Calculated properties

Eu3Au2 intermetallic (No. 148), 197Au Mössbauer spectrum
functional: DFT (r2SCAN)
electric quadrupole splitting at the gold nucleus: -1.32 mm/s
zz component of the Au electric-field-gradient tensor in its principal axis system: -11.4 ×10²¹ V/m²
asymmetry parameter η of the Au EFG tensor: 0.73

Sc3ZrCo4 intermetallic (No. 123)
functional: r²SCAN with spin–orbit coupling
orbital moment per Zr atom (M ∥ c): -0.012 Bohr magnetons
orbital contribution to the Zr magnetic moment with spins oriented along the a axis: -0.011 Bohr magnetons

NaAuCl6 (C2/m)
functional: r²SCAN+rVV10
zz component of the Au electric-field-gradient tensor in its principal axis system: 2.22 ×10²¹ V/m²
asymmetry parameter η of the Au EFG tensor: 0.32

HfCoRhIn intermetallic (No. 216)
functional: r²SCAN with spin–orbit coupling
orbital contribution to the Rh magnetic moment with spins oriented along the a axis: 0.007 Bohr magnetons

C16H16N4O (No. 2)
functional: r²SCAN+rVV10 shifted to the HSE06 gap
V-number: 8.5

alpha-quartz GeO2 (P3121), P on Ge's site next to interstitial H
functional: hybrid DFT (HSE06)
remark: the host may rearrange around P_Ge–H_i(0); shallow levels aren't counted
lowest stable charge state: 0 e

Ti3O3N2 (No. 8)
functional: r²SCAN with spin–orbit coupling
σ/τ at zero doping and T = 900 K: 6.3e-05 ×10¹⁸ per Ω m s

iron-nickel-boron-carbon glass (68 at.% Fe, 12 at.% Ni, 12 at.% B and 8 at.% C)
functional: DFT (r2SCAN)
remark: a learned potential made the glass
E-modulus: 140.241 GPa

BaFeO3 (barium iron oxide) (No. 194)
functional: hybrid DFT (HSE06)
magnitude of the largest Fe magnetic moment within atomic spheres: 3.77 Bohr magnetons

Rh2AuAl8 intermetallic (No. 12)
functional: DFT (r2SCAN)
zz component of the Au electric-field-gradient tensor in its principal axis system: 11.4 ×10²¹ V/m²
asymmetry parameter η of the Au EFG tensor: 0.13
Au quadrupolar coupling constant CQ (absolute value): 151 MHz
highest-frequency Au NQR line: 75.8 MHz

CsC2N5 (C2/c), holes
functional: HSE06 with spin–orbit coupling
remark: The holes are so heavy that they may hop rather than move in bands, which the calculation assumes
absolute Seebeck coefficient S(T = 300 K) at doping level N = 1e+18 cm⁻³: 743 μV/K
absolute Seebeck coefficient S(T = 300 K) at doping level N = 1e+19 cm⁻³: 544 μV/K
absolute Seebeck coefficient S(T = 300 K) at doping level N = 1e+20 cm⁻³: 346 μV/K
absolute Seebeck coefficient S(T = 300 K) at doping level N = 1e+21 cm⁻³: 147 μV/K

W3FeB4 (tungsten iron boride) (No. 25)
functional: r²SCAN with spin–orbit coupling
MCA constant: 0.55 MJ/m³
magnetocrystalline anisotropy energy: 0.27 meV per magnetic atom

LaZr2Pt2 (I4/mmm)
functional: DFT (r2SCAN)
zz component of the Pt electric-field-gradient tensor in its principal axis system: -17.0 ×10²¹ V/m²
asymmetry parameter η of the Pt EFG tensor: 0.00

LaIr2In7 intermetallic (No. 139), 193Ir Mössbauer spectrum
functional: DFT (r2SCAN)
electric quadrupole splitting at the iridium nucleus: -0.65 mm/s
zz component of the Ir electric-field-gradient tensor in its principal axis system: -4.18 ×10²¹ V/m²
asymmetry parameter η of the Ir EFG tensor: 0.00

NiPd4 intermetallic (No. 139)
functional: r²SCAN with spin–orbit coupling
MCA constant: -0.60 MJ/m³
magnetocrystalline anisotropy energy: -0.26 meV per magnetic atom

MnCo5 intermetallic (No. 123)
functional: r²SCAN with spin–orbit coupling
orbital moment per Mn atom (M ∥ c): 0.013 Bohr magnetons
orbital contribution to the Mn magnetic moment with spins oriented along the a axis: 0.017 Bohr magnetons

Bi4O4Se3 (No. 38), holes
functional: HSE06 with spin–orbit coupling
absolute Seebeck coefficient S(T = 600 K) at doping level N = 1e+21 cm⁻³: 30 μV/K

BaCaHgBi2 intermetallic (No. 36)
functional: r²SCAN+rVV10
zz component of the Hg electric-field-gradient tensor in its principal axis system: 13.3 ×10²¹ V/m²
asymmetry parameter η of the Hg EFG tensor: 0.25
Hg quadrupolar coupling constant CQ (absolute value): 124 MHz
highest-frequency Hg NQR line: 62.8 MHz

CsLiOs2O8 (C2/m), 189Os Mössbauer spectrum
functional: DFT (r2SCAN)
Os quadrupole interaction eQV_zz: -6.98 mm/s
zz component of the Os electric-field-gradient tensor in its principal axis system: -9.80 ×10²¹ V/m²
asymmetry parameter η of the Os EFG tensor: 0.45

SrMg14MnO16 (strontium magnesium manganese oxide) (No. 47)
functional: DFT (r2SCAN)
energy span of the magnon dispersion: 18 meV
spin-wave velocity vsw (maximum): 12 km s⁻¹

Li2CoFeO4 (lithium cobalt iron oxide) (No. 74)
functional: r²SCAN+U
average electron effective mass: 2.30 m0

TlInS2-III, holes
functional: HSE06 with spin–orbit coupling
absolute Seebeck coefficient S(T = 900 K) at doping level N = 1e+21 cm⁻³: 81 μV/K

La2ScAlO6 (lanthanum scandium aluminum oxide) (No. 14), Sc-site Mg, at the defect's most favorable μ limit
functional: r²SCAN with HSE06 band edges
formation energy (charge 0, Fermi level at VBM): 1.27 eV

ZnGeAs2 (P-4m2), holes
functional: HSE06 with spin–orbit coupling
maximum power factor divided by relaxation time at 300 K with a Seebeck coefficient magnitude of at least 100 μV/K: 6.0 ×10¹⁰ W/(m K² s)
maximum power factor divided by relaxation time at 600 K with a Seebeck coefficient magnitude of at least 100 μV/K: 24 ×10¹⁰ W/(m K² s)